DFT-LDA predicts that In2GaPBi2 in I-4m2 (on the lattice of In2GaPSb2) has an elastic stiffness coefficient c44 of 29.86 GPa, a ν (Hill average) of 0.343, an isotropic aggregate VP of 3.632 km s⁻¹, a transverse elastic wave velocity in the polycrystal of 1.777 km s⁻¹ and a Debye temperature ΘD from the average sound velocity of 194.2 K.